First-principles data

compound; symmetry; case; theory; remark; result
amorphous gallium zinc oxide (Ga:Zn = 1:2 in atomic ratio) with interstitial oxygen; -; at a site where it rests at charge 0 as a peroxide ion, with O bonded to Zn at 1.97 Å, Ga at 2.21 Å, Zn at 2.24 Å, and O bonded to Zn at 1.93 Å, Zn at 2.00 Å; r2SCAN meta-GGA; "a learned potential made the glass; not checked against measurements, and a related check on crystals missed; a single hole may be bound too weakly; one site in one model; includes a lasting rearrangement of the glass"; effective Hubbard correlation energy U of the defect -0.20 eV
oxygen interstitial in melt-quenched amorphous InGaZnO4 (270 K/ps); -; at a site where it rests at charge 0 as a peroxide ion, with O bonded to In at 2.16 Å, In at 2.19 Å, Zn at 2.37 Å, and O bonded to Zn at 1.96 Å, Zn at 2.06 Å, Fermi level at the conduction band minimum, against ½O2; r2SCAN meta-GGA; "a learned potential made the glass; not checked against measurements, and a related check on crystals missed; a single hole may be bound too weakly; one site in one model; a lower form of another sort isn't counted"; ΔE_f (charge -1) -0.02 eV
Al0.75Sc0.25N with 2.08% cation-site Gd doping in the layered-hexagonal (h-BN-type) phase, layers held planar; -; no applied stress, one SQS realization with cell contents Al35Sc12GdN48; HSE06 on r2SCAN+rVV10 geometries; "this method missed its lab check; 4f levels left out"; calculated VBM–CBM gap (counting any defect levels) 2.98 eV
bare TiN(100) slab; -; "reaction [C4H11O3Si]* + Ru(tmm)(CO)3 → [C4H11O3Si]Ru(tmm)(CO)2* + CO (Ru(tmm)(CO)3 = tricarbonyl(trimethylenemethane)ruthenium) at a full inhibitor layer of butyltrihydroxysilane (bound by Si(nBu)(OH)3 → SiC4H11O3* + ½ H2; 5.6 per nm²), surface cell area 1.78 nm²"; r2SCAN+rVV10; "not checked against measurements; from a constrained structure, not a true saddle"; transition-state energy relative to the separated reactants 7.75 eV
vapor-phase elimination of atomic O from HCO to give CH; -; -; PBE0-D3(BJ)//ωB97X-D3(BJ); not checked against measurements; bond dissociation energy D_0 8.38 eV
splitting of chemisorbed SiCl2N(CH3)2 into adsorbed SiClN(CH3)2 and a chlorine adatom on Si-terminated MoSi2(112) with the tetragonal structure; -; -; rev-vdW-DF2; not checked against measurements; ΔE of reaction with adsorbates at infinite separation -0.08 eV
the reactant complex of the gas-phase reaction WCl5 + C6H5OH → W(OC6H5)Cl4 + HCl; -; "doublet; second reactant: a molecular model of a phenolic hydroxyl; surface modeled: an oxidised carbon mask, or a resist"; ωB97X-D3(BJ); -; "interatomic distance R(W-Cl) for the bond cleaved during the reaction 2.31 angstrom; W-Cl MBO (bond broken on reaction) 1.04; interatomic distance R(H-O) for the bond cleaved during the reaction 0.97 angstrom; H-O MBO (bond broken on reaction) 0.92; distance between the W and O atoms that become bonded in the reaction 2.28 angstrom; MBO of the W–O bond that forms in the reaction 0.32"
wurtzite gallium mononitride; P6_3mc; hydrogen–germanium defect pair (H_i–Ge_Ga), net magnetization 1 μB (q = +1), 0 μB (q = 0), metastable geometry for q = +1; HSE06 + one-dimensional multiphonon theory; "one charge is never the lowest (negative U); the pair isn't bound at some charges; such values missed their lab check badly, and real capture can be far faster"; "direct multiphonon electron capture cross-section at 300 K, charge state +1 3.2e-14 cm²; direct multiphonon electron capture cross-section at 150 K, charge state +1 3.2e-14 cm²; direct multiphonon electron capture cross-section at 450 K, charge state +1 3.8e-14 cm²; electron capture coefficient C_n at 300 K by direct multiphonon capture, initial charge state +1 8.4e-07 cm³/s; local Arrhenius activation energy of the electron-capture cross-section σ_n at about 300 K, trap charge +1 before capture 0.01 eV; direct multiphonon-emission cross section for valence-band hole capture at 300 K, q = 0 6.1e-17 cm²"
amorphous In-Ga-Zn oxide (In:Ga:Zn = 2:1:2); -; "In atom (bonded to 5 O; to 6 O without the defect; 2.69 Å from the defect) at an O vacancy (charge +2; the missing O was bonded to 1 In and 2 Ga; nearest metals Ga at 2.6 Å, In at 2.7 Å, Ga at 2.8 Å, Zn at 3.3 Å and Ga at 3.3 Å)"; r2SCAN meta-GGA; "not checked against measurements; a learned potential made the glass; without the cell's charged background, about 0.2 eV higher per unit of positive charge; with the core hole its sign may differ"; "initial-state ΔBE(In 1s) vs. the In mean in the defect-free film 0.11 eV; In 1s binding energy shift without final-state effects, relative to the same atom in the absence of the defect 0.07 eV"
bare Ag(111) surface; -; ordered monolayer of the thiol C18H38S (R-SH → RS* + ½ H2, R = octadecyl), Γ = 3.97 molecules nm⁻², 2/cell; rev-vdW-DF2; "this kind of calculation missed its lab check; without the metal adatoms that real thiolates bind; such tilts were far too large"; average tilt of the tails away from the perpendicular to the surface 48 °
Si2Cl6 adsorbed on Si(100)-(2×1), with one NH2 and one H on each dimer, and every NH2 on the same side of the row; -; coverage 0.85 per nm², intact; RPBE-D3//r2SCAN+rVV10; not checked against measurements; adsorption energy (negative if bound) -0.51 eV
Mo; Im-3m; in shear on (123) along [11-1], other stresses relaxed; r2SCAN meta-GGA; this method missed its lab check; "ideal shear strength (first maximum of the true stress) 18.1 GPa; theoretical shear strength normalised by the shear modulus 0.134"